{"formula": "intermetallic CoPt2Ni", "sg": "P3m1, No. 156", "xc": "DFT (PBEsol)", "theoretical density [g cm⁻³]": 16.10, "nearest-neighbor distance averaged over all atoms [angstrom]": 2.507, "lattice constant a [angstrom]": 2.664, "c-axis lattice parameter [angstrom]": 8.519, "avg. NN distance at the Pt site (12 neighbors) [angstrom]": 2.709}
{"formula": "HfNbSe4", "sg": "C2/m", "xc": "PBE+D3(BJ)", "theoretical density [g cm⁻³]": 7.312, "nearest-neighbor distance averaged over all atoms [angstrom]": 2.617, "lattice constant a [angstrom]": 13.60, "cell length b [angstrom]": 3.554, "c-axis lattice parameter [angstrom]": 6.189, "β (conventional cell) [degrees]": 116.9}
{"formula": "Rb2CrTlF6 (rubidium chromium thallium fluoride)", "sg": "Fm-3m, No. 225", "xc": "DFT (PBEsol)", "theoretical density [g cm⁻³]": 4.967, "nearest-neighbor distance averaged over all atoms [angstrom]": 2.235, "lattice constant a [angstrom]": 8.979, "avg. NN distance at the Cr site (6 neighbors) [angstrom]": 1.913}
{"formula": "In3Cu5O4", "sg": "C2/m", "case": "at 10 GPa", "xc": "DFT (PBE)", "theoretical density [g cm⁻³]": 7.255, "nearest-neighbor distance averaged over all atoms [angstrom]": 1.993, "shortest center-to-vertex distance in the Cu coordination polyhedron [angstrom]": 1.851, "largest Cu–ligand distance in the first coordination shell [angstrom]": 1.870, "volumetric strain [%]": -21.83}
{"formula": "InAl2Sb3", "sg": "P3m1", "xc": "DFT (PBE)", "theoretical density [g cm⁻³]": 4.588, "nearest-neighbor distance averaged over all atoms [angstrom]": 2.721, "lattice constant a [angstrom]": 4.497, "c-axis lattice parameter [angstrom]": 11.03, "avg. NN distance at the Al site (4 neighbors) [angstrom]": 2.724}
{"formula": "ordered Cd2Ge0.5Si0.5O4", "sg": "P3m1, No. 156", "xc": "DFT (PBEsol)", "theoretical density [g cm⁻³]": 5.940, "nearest-neighbor distance averaged over all atoms [angstrom]": 1.882, "lattice constant a [angstrom]": 6.448, "c-axis lattice parameter [angstrom]": 5.267, "avg. NN distance at the Cd site (6 neighbors) [angstrom]": 2.333}
{"formula": "SnBiSbS4", "sg": "R3m, No. 160", "xc": "rVV10", "theoretical density [g cm⁻³]": 5.294, "nearest-neighbor distance averaged over all atoms [angstrom]": 2.817, "lattice constant a [angstrom]": 4.064, "c-axis lattice parameter [angstrom]": 38.01, "mean first-shell distance ⟨R⟩ for the S site [angstrom]": 2.888}
{"formula": "NbP", "sg": "P63/mmc", "xc": "r2SCAN meta-GGA", "theoretical density [g cm⁻³]": 6.340, "nearest-neighbor distance averaged over all atoms [angstrom]": 2.509, "lattice constant a [angstrom]": 3.520, "c-axis lattice parameter [angstrom]": 12.09, "avg. NN distance at the P site (6 neighbors) [angstrom]": 2.534, "observed": "NbP (tetragonal, I41md): density 6.5 g/cm³ (298 K)"}